With r2SCAN+rVV10 with HSE06 band edges, we obtain for orthorhombic ScAlN2 (010) [wurtzite (10-10)] with a cubic InP (110) overlayer a valence offset (film less substrate) of 1.17 eV and a conduction offset (film less substrate) of -1.66 eV.
Calculations on the NbCr2/GaN (10-10) interface with r2SCAN with HSE06 band edges (remark: this method failed its lab check) yield an electron barrier of 0.67 eV and a hole barrier of 2.48 eV.
With r2SCAN+rVV10 with HSE06 band edges, we obtain for a film of cubic SrMg (100) on tetragonal Ga2AsP (100) [zincblende (110)] (remark: this method failed a lab check: a barrier's change between two metals on one substrate) an electron barrier of 0.95 eV and a hole barrier of 0.81 eV.
With r2SCAN+rVV10, we obtain for a film of 1T-PdTe2 (0001) on perovskite YScO3 (110) (remark: this method failed a lab check: work of separation) a work of separation of 0.48 J/m².
With a dielectric-dependent hybrid + spin-orbit coupling, we obtain for the β-Ga2O3–β-AlGa0.75In0.25O3 heterointerface (substrate: β-Ga2O3(−201)) (remark: this method failed a lab check: barrier for holes) a hole barrier from the first layer into the second of 0.039 eV.
With r2SCAN+rVV10 with HSE06 band edges, we obtain for a film of Re (0001) on GaN (10−10) an electron barrier of 1.12 eV. Measurements on Re on GaN find a Schottky barrier for electrons of 1.06 eV (chemically cleaned, air-exposed surface, C-V).
Calculations on a film of rutile RuO2 (110) on cubic SnF3 (100) with r2SCAN+rVV10 yield a shortest distance across of 2.06 Å and an interface dipole of -1.03 eV.
Calculations on a film of cubic TmMg (110) on tetragonal Nb21S8 (110) with r2SCAN+rVV10 yield a work of separation of 2.82 J/m², a shortest distance across of 2.85 Å and a contact potential of 0.09 eV.
Calculations on a film of α-Pt2Si (112) on rhombohedral B (11-20) with r2SCAN+rVV10 with HSE06 band edges (remark: this method failed a lab check: a barrier's change between two metals on one substrate) yield an electron barrier of 2.25 eV and a hole barrier of -0.19 eV.
Calculations on a film of fluorite-type PtIn2 (110) on monoclinic Cu2SiS3 (010) with r2SCAN+rVV10 (remark: this method failed a lab check: work of separation) yield a work of separation of 0.94 J/m².
With r2SCAN+rVV10, we obtain for a film of orthorhombic NiSi (001) on rhombohedral Al2O3 (01-12) a shortest distance across of 1.71 Å and an interface dipole of 0.92 eV.
With r2SCAN+rVV10 with HSE06 band edges, we obtain for tetragonal AlInP2 (100) [zincblende (110)] with a tetragonal Ga2AsP (100) [zincblende (110)] overlayer (remark: not checked against measurements) a valence offset (film less substrate) of 0.50 eV and a conduction offset (film less substrate) of 0.07 eV.
With HSE06 + spin-orbit coupling, we obtain for the In0.3125Al0.6875As0.875Sb0.125–In0.4375Al0.125Ga0.4375As heterointerface (substrate: InP(110)) an electron barrier from the first layer into the second of -0.616 eV, a hole barrier from the first layer into the second of -0.084 eV, a calculated first layer's gap of 1.514 eV and a calculated second layer's gap of 0.814 eV.
With r²SCAN, we obtain for the Cr3Si/GaP (100) interface an interface energy of 1.30 J/m².
With a dielectric-dependent hybrid + spin-orbit coupling, we obtain for the KNbO3–BaGe0.5Zr0.5O3 heterointerface (substrate: KNbO3(001)) (remark: this method failed a lab check: barrier for electrons) an electron barrier from the first layer into the second of 3.009 eV.
Calculations on the Pd5B2/O-terminated diamond (100) interface with r2SCAN with HSE06 band edges (remark: this method failed its lab check) yield an electron barrier of 2.46 eV and a hole barrier of 2.84 eV.